[SevenNet-0 (machine-learned potential)] SiC (silicon carbide) (Imm2, no. 44): incompressibility = 148 GPa; vs experiment: SiC (phase not stated): bulk modulus 227 GPa
[PET-MAD-S 1.6 (machine-learned potential)] LaPt2GeGa (Pmm2, no. 25): incompressibility = 111 GPa
[r2SCAN meta-GGA] silicon-III: incompressibility = 92 GPa; vs experiment: bulk modulus 117 GPa (Si-III (bc8), pressure derivative fixed at 5, compression)
[DFT (PBE)] Li2SrGa2 (I4/mmm, no. 139): incompressibility = 30 GPa
[EAM (force field)] Fe2CoPd3Ni2 (Amm2, no. 38): incompressibility = 161 GPa
[DFT-LDA] ordered Hf0.25Ti0.75N (Pm-3m, no. 221): incompressibility = 305 GPa
[MACE-MPA-0 (machine-learned potential)] MgSiO3 (R3c): incompressibility = 216 GPa; vs experiment: MgSiO3 (perovskite, Pnma): bulk modulus 247 GPa
[GFN1-xTB (tight binding)] HfSi5N8 (R-3m): incompressibility = 223 GPa